| Formula | Space group | Case | Method | Remark | ¹⁷⁷Hf isotropic hyperfine parameter a_iso [MHz] | ¹⁷⁷Hf dipolar HFC A_dip (A∥ = A_iso + 2A_dip) [MHz] |
|---|---|---|---|---|---|---|
| HfO2 (hafnium oxide) | No. 29 | La_Hf center, charge +1, spin 1, about C1 symmetry, nucleus: Hf with 7 O at 2.02 to 2.23 Å, 2.19 Å from the atom with the most spin | DD-PBE0 on HSE06 geometries | a lower, rearranged state exists; the defect's images may have set the spin's place; the electron may be partly the host's own; the isotropic part lacks core polarization | -11.1 | -0.37 |
| ordered Hf0.5Zr0.5O2 | No. 7 | W_Hf–La_Hf center, polar orthorhombic phase, Hf and Zr in alternate (001) planes, charge -1, spin 1, about C1 symmetry, nucleus: Hf with 7 O at 2.04 to 2.24 Å, 3.48 Å from the atom with the most spin | DD-PBE0 on HSE06 geometries | hardly checked against measurements for such a metal; the isotropic part lacks core polarization | 7.57 | 0.37 |
| hafnon (hafnium silicate) | - | Si_Hf–F_O center, charge 0, spin 1/2, about C1 symmetry, nucleus: Hf with 8 O at 2.05 to 2.30 Å, 3.17 Å from the atom with the most spin | HSE06 | the isotropic part lacks core polarization | 1.98 | 0.18 |
| α-quartz silica | - | Hf_Si–Hf_Si center, charge -1, spin 1/2, about C1 symmetry, nucleus: Hf with 4 O at 1.93 to 1.96 Å, part of the defect, 3.04 Å from the atom with the most spin | r2SCAN on HSE06 geometries | hardly checked against measurements for such a metal; the orbital term is left out, and may be large; the isotropic part lacks core polarization | 181 | 15.1 |